Formula  Symmetry  System  Method  Result
MgLaCd  Cmcm  -  TM  density of states N(E) averaged over approximately EF ± 0.4 eV 0.696 states/eV per atom
Fe3Al  Fm-3m  Pt substituting for Fe (next to 4 Al and 4 Fe), 8.33% Pt  DFT (r2SCAN)  density of states N(E) averaged over approximately EF ± 0.4 eV 0.654 states/eV per atom; degree of spin polarisation around EF -48.77 %; total magnetic moment per cell 27.57 Bohr magnetons; largest atomic spin magnetic moment 2.735 Bohr magnetons
TiWAs2  Pmc21  -  MGGAC  density of states N(E) averaged over approximately EF ± 0.4 eV 0.395 states/eV per atom
δ′-niobium nitride  P6₃/mmc  Pb_Nb, sublattice concentration 1/18  DFT (r2SCAN)  density of states N(E) averaged over approximately EF ± 0.4 eV 0.238 states/eV per atom
SrPdAgGe₂  I4̄m2  In_Pd, sublattice concentration 1/5  SOGGA  density of states N(E) averaged over approximately EF ± 0.4 eV 0.402 states/eV per atom
V2Ta3Nb2C7  R3m  -  hybrid DFT (HSE06)  density of states N(E) averaged over approximately EF ± 0.4 eV 0.296 states/eV per atom
FePdNi₆  P6̄m2  Pt_Ni (site 1 of 2), sublattice concentration 1/18  DFT (PBEsol)  density of states N(E) averaged over approximately EF ± 0.4 eV 1.221 states/eV per atom; degree of spin polarisation around EF -61.37 %; total magnetic moment per cell 21.02 Bohr magnetons; largest atomic spin magnetic moment 2.925 Bohr magnetons
Gd2BiO2  I4/mmm  -  MGGAC  density of states N(E) averaged over approximately EF ± 0.4 eV 0.126 states/eV per atom; degree of spin polarisation around EF -2.93 %; largest atomic spin magnetic moment 6.797 Bohr magnetons